Computed values

formula & space group & system & method & remark & result \\
\hline
BiB₂O₄(OH) & #144 & - & r2SCAN & - & rms vibrational amplitude of bismuth along a single axis at T = 0 K 0.034 Å; rms vibrational amplitude of hydrogen along a single axis at T = 0 K 0.128 Å; rms vibrational amplitude of boron along a single axis at T = 0 K 0.051 Å; rms vibrational amplitude of oxygen along a single axis at T = 0 K 0.056 Å \\
dolomite-type MgSn(BO₃)₂ & - & calculated at 300 K & r2SCAN & - & phonon frequency at which cumulative κ_lat reaches 50% of the total 95 cm-1; phonon frequency at which cumulative κ_lat reaches 90% of the total 260 cm-1 \\
AgCd₂GaSe₂S₂ & #8 & - & r²SCAN+rVV10 and r²SCAN & - & highest electromechanical coupling k² in the thickness-shear mode 4.5 %; maximum clamped-film piezoelectric constant e31,f 0.42 C m⁻²; max. energy harvesting FoM 1.9 GPa \\
Sr₃ZnNiO₆ & #167 & - & r²SCAN+U & without LO-TO splitting & highest-frequency Γ mode without LO–TO splitting 599 cm-1 \\